DFT results

HSE06 predicts that Sr2CaICl5 (Pca21) has a calculated smallest valence-to-conduction band separation at the same k-point of 5.18 eV.
HSE06 predicts that CdZnOF2 (Cc) has a calculated band gap of 2.42 eV.
r2SCAN predicts that TiNbO3N (Imm2) has a volumetric mass density of 4.58 g/cc, an energy above the convex hull of competing phases of 65 meV atom⁻¹ and an atomization energy per atom of 6.66 eV atom⁻¹.
r2SCAN+rVV10 gives NaInCl2 (P4/mmm) a minimum optical vibrational frequency of -51 cm-1 and a wavenumber of the highest vibrational mode at the Brillouin zone center with TO–LO splitting of 209 cm-1.
r2SCAN predicts that LuAlF6 (P42/mcm) has a total magnetic moment per atom of 0.00 μB/atom.
linear response in PBEsol predicts that Na2CdPb (F-43m) has an electron-phonon coupling constant of 0.23.
r2SCAN, of the electrons alone, at long wavelengths predicts that AgLuS2 (I41md) has a birefringence Δn of 0.133 and a refractive index (RI) of 2.660.
r2SCAN predicts that hexagonal Li2O2 has an ion-clamped dielectric constant of 2.88, a lowest zone-centre optical mode frequency of 136 cm-1 and a wavenumber of the highest vibrational mode at the Brillouin zone center with TO–LO splitting of 835 cm-1.
r2SCAN+rVV10 gives ScTaS4 (P2/c) a volumetric mass density of 4.68 g/cc and an atomization energy per atom of 5.59 eV atom⁻¹.
vdW-DF3-opt2 gives K2NaInP2 (Ibam) a calculated band gap of 1.05 eV.
r2SCAN+D4 gives BiThO3(IO3) (Pca21) a static relative permittivity of 30.5.
r2SCAN gives LuCuB4 (Cmmm) a compression modulus of 191 GPa.
r2SCAN predicts that IrPdP6 (C2/m) has a formation energy per atom of -0.49 eV atom⁻¹.
PBEsol predicts that ThS (P63/mmc) has a total magnetic moment per atom of 0.00 μB/atom.
evGW0 gives Zn6SnO8 (Fm-3m) a calculated band gap of 3.56 eV.
r2SCAN gives SrNiSb (I41md) a volumetric mass density of 5.97 g/cc, an energy above the convex hull of competing phases of 78 meV atom⁻¹, an atomization energy per atom of 3.70 eV atom⁻¹ and a DOS at the Fermi level of 0.56 per eV per atom.